Simulation summary

compound  space group  case  theory  remark  result
Mg6Ir  Cmcm  neutral Ir-on-Mg antisite (next to 2 Ir and 7 Mg), 42-atom cell  DFT-HSE06  -  density of states within about 0.4 eV of the Fermi level 0.375 states/eV per atom
C54-titanium disilicide  -  K-on-Ti substitution, doped with 12.5% potassium  v2-sregTM  -  density of states within about 0.4 eV of the Fermi level 0.421 states/eV per atom
NbW$_{3}$S$_{6}$Se$_{2}$  P3m1, No. 156  phosphorus incorporated on the selenium sublattice ($\mathrm{P_{Se}}$) (site 2 of 2), 1 in every 8 substituted  MGGAC  -  density of states within about 0.4 eV of the Fermi level 0.277 states/eV per atom
Ti$_{3}$Ni$_{4}$  R$\bar{3}$, No. 148  lithium incorporated on the titanium sublattice ($\mathrm{Li_{Ti}}$), 1 in every 12 substituted  DFT-PBEsol  -  density of states within about 0.4 eV of the Fermi level 0.851 states/eV per atom
HfPt$_{3}$Se$_{6}$Te$_{2}$  P3m1, No. 156  phosphorus incorporated on the selenium sublattice ($\mathrm{P_{Se}}$) (site 2 of 6), 1 in every 18 substituted  rVV10  -  density of states within about 0.4 eV of the Fermi level 0.347 states/eV per atom
Ni6Co8AlRu  I4/mmm  -  DFT-PBEsol  -  density of states within about 0.4 eV of the Fermi level 1.282 states/eV per atom; spin polarisation near the Fermi level -47.51 %; largest spin moment on one atom 1.407 μB; magnetocrystalline anisotropy (positive for an easy axis) 0.043 meV/atom; magnetocrystalline anisotropy per volume (positive for an easy axis) 0.649 MJ/m³; orbital moment of the most magnetic element 0.073 μB
ScZn$_{2}$  P6$_{3}$/mmc, No. 194  cadmium incorporated on the zinc sublattice ($\mathrm{Cd_{Zn}}$) (6-fold site), 1 in every 24 substituted  SG4  -  density of states within about 0.4 eV of the Fermi level 0.850 states/eV per atom
Sc$_{3}$SnCN  P$\bar{3}$m1, No. 164  sulfur incorporated on the nitrogen sublattice ($\mathrm{S_{N}}$), 1 in every 6 substituted  DFT-PBEsol  -  density of states within about 0.4 eV of the Fermi level 0.354 states/eV per atom
Ti$_{6}$O$_{2}$N  P4$_{2}$/mnm, No. 136  -  HSE12s  -  density of states within about 0.4 eV of the Fermi level 0.423 states/eV per atom
Co3Ni3Cu4  P3m1  Ir substituting for Co (next to 9 Co and 3 Cu), 16.7% Ir  DFT-HSE06  -  density of states within about 0.4 eV of the Fermi level 0.362 states/eV per atom; spin polarisation near the Fermi level -36.36 %; net spin moment of the cell 15.6 μB; largest spin moment on one atom 2.156 μB
Pt3Cu4  R3  neutral B interstitial, 28-atom cell  DFT (LDA)  -  density of states within about 0.4 eV of the Fermi level 0.531 states/eV per atom
TaRu2Pt  P4/mmm  neutral C interstitial, 32-atom cell  DFT-PBEsol  -  density of states within about 0.4 eV of the Fermi level 0.579 states/eV per atom
SrAuCuGe$_{2}$  I$\bar{4}$m2, No. 119  tin incorporated on the germanium sublattice ($\mathrm{Sn_{Ge}}$), 1 in every 10 substituted  DFT (LDA)  -  density of states within about 0.4 eV of the Fermi level 0.335 states/eV per atom
ZrNi$_{2}$Cu  I4/mmm, No. 139  neutral missing zirconium atom ($\mathrm{v_{Zr}}$), 32 atoms per supercell  HISS  -  density of states within about 0.4 eV of the Fermi level 0.319 states/eV per atom
Sc$_{3}$Ni$_{2}$In$_{4}$  P$\bar{6}$, No. 174  gallium incorporated on the indium sublattice ($\mathrm{Ga_{In}}$) (11-fold site), 1 in every 12 substituted  rev-vdW-DF2  -  density of states within about 0.4 eV of the Fermi level 0.441 states/eV per atom
As$_{4}$Se$_{3}$O$_{4}$  Amm2, No. 38  -  DFT (LDA)  -  density of states within about 0.4 eV of the Fermi level 0.095 states/eV per atom
Au$_{9}$Ga$_{2}$Bi  P6/mmm, No. 191  -  rev-vdW-DF2  -  density of states within about 0.4 eV of the Fermi level 0.301 states/eV per atom
CaIr2In7  I4/mmm  -  optB88-vdW  -  density of states within about 0.4 eV of the Fermi level 0.506 states/eV per atom
Mo$_{2}$TaNbAs$_{6}$  Cm, No. 8  -  DFT-r2SCAN  -  density of states within about 0.4 eV of the Fermi level 0.439 states/eV per atom; energy of mixing from MoNbAs3 and MoTaAs3 in the C2/m structure -0.014 meV/atom
anti-CdI2-type Ti2O  P-3m1  -  DFT-HSE06  -  density of states within about 0.4 eV of the Fermi level 0.254 states/eV per atom
Y$_{4}$CoGa$_{3}$  Pmm2, No. 25  -  DFT-PBEsol  -  density of states within about 0.4 eV of the Fermi level 0.961 states/eV per atom
RhPd$_{2}$In$_{4}$  I4/mmm, No. 139  neutral missing indium atom ($\mathrm{v_{In}}$), 28 atoms per supercell  r2SCAN+SOC  -  density of states within about 0.4 eV of the Fermi level 0.442 states/eV per atom
ZrTiV2Si8  P1  neutral N interstitial, 36-atom cell  DFT-PBEsol  -  density of states within about 0.4 eV of the Fermi level 0.451 states/eV per atom
LaRuGe$_{3}$  I4mm, No. 107  silicon incorporated on the germanium sublattice ($\mathrm{Si_{Ge}}$) (5-fold site), 1 in every 15 substituted  DFT-HSE06  -  density of states within about 0.4 eV of the Fermi level 0.300 states/eV per atom
GdNiAl$_{4}$Ge$_{2}$  R$\bar{3}$m, No. 166  silicon incorporated on the germanium sublattice ($\mathrm{Si_{Ge}}$), 1 in every 8 substituted  DFT-PBEsol  -  density of states within about 0.4 eV of the Fermi level 0.283 states/eV per atom; net spin moment of the cell 27.77 μB; largest spin moment on one atom 6.959 μB
A15 Ti$_{3}$Pd  -  silver incorporated on the palladium sublattice ($\mathrm{Ag_{Pd}}$), 1 in every 8 substituted  DFT-HSE06  -  density of states within about 0.4 eV of the Fermi level 0.852 states/eV per atom
ordered Hf$_{0.75}$Zr$_{0.25}$C  Pm$\bar{3}$m, No. 221  neutral zirconium-on-hafnium antisite defect ($\mathrm{Zr_{Hf}}$), 64 atoms per supercell  TM  doubtful: the k-mesh, or the interpolation on it, may be too coarse  density of states within about 0.4 eV of the Fermi level 0.104 states/eV per atom
Ag$_{4}$Al$_{5}$  P$\bar{1}$, No. 2  lithium incorporated on the silver sublattice ($\mathrm{Li_{Ag}}$) (site 1 of 2), 1 in every 16 substituted  DFT-HSE06  -  density of states within about 0.4 eV of the Fermi level 0.284 states/eV per atom
Ca$_{2}$Pt$_{2}$In  C2/c, No. 15  nickel incorporated on the platinum sublattice ($\mathrm{Ni_{Pt}}$), doped with 25% nickel  MS-PBEl  -  density of states within about 0.4 eV of the Fermi level 0.414 states/eV per atom
Pt$_{2}$AgTe$_{3}$  P$\bar{3}$m1, No. 164  neutral missing tellurium atom ($\mathrm{v_{Te}}$), 36 atoms per supercell  r2SCAN+SOC  doubtful: the average over energy may be far from the value at the Fermi level itself, and can even change the other way  density of states within about 0.4 eV of the Fermi level 0.270 states/eV per atom
BaMg2Ag4  I4/mmm  neutral H interstitial, 28-atom cell  r2SCAN+D3(BJ)  -  density of states within about 0.4 eV of the Fermi level 0.350 states/eV per atom
W$_{2}$TiMoSi$_{4}$  Pmm2, No. 25  arsenic incorporated on the silicon sublattice ($\mathrm{As_{Si}}$) (next to 4 Mo, 6 Si and 2 W), 1 in every 16 substituted  DFT-PBEsol  -  density of states within about 0.4 eV of the Fermi level 0.535 states/eV per atom